{"formula": "Ru (0001), bare", "case": "reaction C2H5S* → C2H5* + S* at a full inhibitor layer of diethyl disulfide (bound by Et2S2 → 2 C2H5S*; 2.5 per nm²), 1.57 nm² of surface per supercell", "xc": "transition-state theory on rev-vdW-DF2//r2SCAN+rVV10", "remark": "r2SCAN+rVV10 missed its lab check on layers' densities and losses; with estimated vibrations", "Arrhenius activation energy of the forward reaction (250 °C) [eV]": 0.47, "log10 of the rate constant of the forward reaction in s⁻¹ (250 °C)": 8.6, "log10 of the forward rate per site in s⁻¹, ignoring the reverse reaction (250 °C)": 8.6}
{"formula": "Cu (111), bare", "case": "reaction RuO4 → RuO3* + O* at a full inhibitor layer of isopropanol (bound by iPrOH → C3H7O* + ½ H2; 3.4 per nm²), less one molecule per cell,, 1.48 nm² supercell, gas pressure 10 Pa", "xc": "transition-state theory on r2SCAN+rVV10", "remark": "not checked against measurements; the product can fall back, so it assumes a further step that takes 1 s; with estimated vibrations", "log10 of the net rate per site in s⁻¹, ignoring competing reactions (150 °C)": -4.2, "log10 of the net rate per site in s⁻¹, ignoring competing reactions (250 °C)": -3.2, "log10 of the net rate per site in s⁻¹, ignoring competing reactions (350 °C)": -2.6}
{"formula": "bare TiN(100)", "case": "reaction [C4H9S]* + TiBr4 → Br* + [C4H9S]TiBr3 at a full inhibitor layer of butanethiol (bound by BuSH → C4H9S* + ½ H2; 5.6 per nm²), less one molecule per cell,, 1.78 nm² cell, gas at 10 Pa", "xc": "transition-state theory on rev-vdW-DF2//r2SCAN+rVV10", "remark": "not checked against measurements; from a constrained structure, not a true saddle; the reference layer relaxed to a lower form; with estimated vibrations", "log10 of the rate constant of the reaction from the adsorbed state in s⁻¹ (400 °C)": -4.6}
{"formula": "amorphous SiO₂ surface with an OH density of 4.1 nm⁻² and chemisorbed O-Co(CO)₂* formed when CoCp(CO)2 reacts at O-H* and releases CpH", "case": "H2 adsorbed, 1.45 nm² supercell, gas pressure 10 Pa", "xc": "transition-state theory on HSE06-D3(BJ)//r2SCAN+rVV10", "remark": "not checked against measurements; one patch of a glass that a learned potential made; the precursor's own reaction is doubtful; the slab has a lower form", "log10 of the equilibrium fractional coverage by the intact molecule, ignoring reactions (250 °C)": -7.0}
{"formula": "Si(100)-(2×1) with one Si–OH and one Si–H per dimer and all Si–OH sites along the same edge of the row", "case": "reaction O-[C3H9Si]* + HfCl4 → O-HfCl3* + [C3H9Si]Cl at a full inhibitor layer of (dimethylamino)trimethylsilane (bound by SiMe3(NMe2) + H* → SiC3H9* + C2H7N; 3.4 per nm²), less one molecule per cell,, 1.18 nm² of surface per supercell", "xc": "optB88-vdW//r2SCAN+rVV10", "remark": "not checked against measurements", "transition-state energy (relative to the separated reactants) [eV]": 0.97, "activation barrier (from the adsorbed state) [eV]": 2.05, "reaction energy (from the separated reactants to the adsorbed products) [eV]": -1.05, "reaction energy (from the separated reactants to the separated products) [eV]": -0.54}
{"formula": "amorphous HfO2 with 6.7 OH per nm²", "case": "reaction O-H* + ZrCp(NMe2)3 → O-Zr(C5H5)(NMe2)2* + HNMe2 (ZrCp(NMe2)3 = (cyclopentadienyl)tris(dimethylamido)zirconium) at a full inhibitor layer of aniline (bound by aniline + OH* → C6H6N* + H2O; 4.2 per nm²), 1.19 nm² cell", "xc": "optB88-vdW//r2SCAN+rVV10", "remark": "not checked against measurements; a surface atom is drawn up, over an unknown barrier; one patch of a glass that a learned potential made", "reaction energy (from the separated reactants to the adsorbed products) [eV]": 0.76, "reaction energy (from the separated reactants to the separated products) [eV]": 0.45}
{"formula": "wz-CoO(0001) with 5.7 bridging OH nm⁻², as a model of the native oxide on cobalt", "case": "reaction O-H* + HfCp(NMe2)3 → O-Hf(C5H5)(NMe2)2* + HNMe2 (HfCp(NMe2)3 = (cyclopentadienyl)tris(dimethylamido)hafnium), 1.40 nm² supercell, gas pressure 10 Pa", "xc": "transition-state theory on rev-vdW-DF2//r2SCAN+rVV10", "remark": "not checked against measurements; an upper limit; this method nearly closes the oxide's gap", "Arrhenius activation energy of desorption of the gaseous product (250 °C) [eV]": 0.37, "log10 of the rate constant of desorption of the gaseous product in s⁻¹ (250 °C)": 13.0}
{"formula": "bare cubic TaN(100), distorted", "case": "reaction MoOCl4 → MoCl4* + O*, 1.54 nm² of surface per supercell", "xc": "RPBE//r2SCAN+rVV10", "remark": "not checked against measurements; a structure isn't fully relaxed; its electronic state is in doubt; the ideal slab's distortion is peculiar to this cell", "reaction energy (from the separated reactants to the adsorbed products, with the surface annealed) [eV]": -4.61}
{"formula": "Ru(0001) surface covered by disordered RuO₂ with 3.8 OH/nm² (Ru native-oxide model)", "case": "reaction MoCl5 → MoCl4* + Cl* at a full inhibitor layer of acetylacetone (enol) (bound by Hacac + OH* → C5H7O2* + H2O; 2.5 per nm²), less one molecule per cell,, 1.57 nm² of surface per supercell", "xc": "rev-vdW-DF2//r2SCAN+rVV10", "remark": "not checked against measurements; its electronic state is in doubt; one patch of a glass that a learned potential made", "transition-state energy (relative to the separated reactants) [eV]": -1.32, "activation barrier (from the adsorbed state) [eV]": 0.78, "shift of the transition-state energy by the inhibitor (inhibited less uninhibited surface, each at its best site) [eV]": 0.43}
{"formula": "amorphous Si3N4 with 4.3 NH2 and 4.3 NH per nm²", "case": "reaction C2H2N3* + H2O → triazole + OH* at a full inhibitor layer of 1,2,4-triazole (bound by triazole + NH2* → C2H2N3* + NH3; 3.4 per nm²), 1.16 nm² cell", "xc": "optB88-vdW//r2SCAN+rVV10", "remark": "r2SCAN+rVV10 missed its lab check on layers' densities and losses; its edge-sharing tetrahedra may be unusually reactive; one patch of a glass that a learned potential made; the slab has a lower form", "reaction energy (from the separated reactants to the adsorbed products) [eV]": -1.30, "reaction energy (from the separated reactants to the separated products) [eV]": -0.19, "desorption energy of the gaseous product [eV]": 1.11}
{"formula": "bare W(110)", "case": "MoCl5 adsorbed on a full inhibitor layer of (dimethylamino)dimethyl(3,3,3-trifluoropropyl)silane (bound by SiMe2(C2H4CF3)(NMe2) → SiC6H13NF3* + CH3*; 1.3 per nm²), 1.48 nm² cell", "xc": "transition-state theory on optB88-vdW//r2SCAN+rVV10", "remark": "not checked against measurements; the inhibitors move aside, over an unknown barrier; with estimated vibrations", "Arrhenius activation energy of molecular desorption (400 °C) [eV]": 5.17, "log10 of the rate constant of molecular desorption in s⁻¹ (250 °C)": -31.1, "log10 of the rate constant of molecular desorption in s⁻¹ (400 °C)": -20.0, "log10 of the rate constant of molecular desorption in s⁻¹ (550 °C)": -13.0}
{"formula": "a-Al₂O₃ slab with 7.2 surface OH per nm²", "case": "MoCl5 adsorbed on a full inhibitor layer of pinacolborane (bound by HBpin + H* → BC6H12O2* + H2; 2.7 per nm²), less one molecule per cell,, 1.11 nm² of surface per supercell", "xc": "rev-vdW-DF2//r2SCAN+rVV10", "remark": "not checked against measurements; includes a rearrangement of the surface; one patch of a glass that a learned potential made; the slab has a lower form", "molecular adsorption energy (negative if bound) [eV]": -1.07}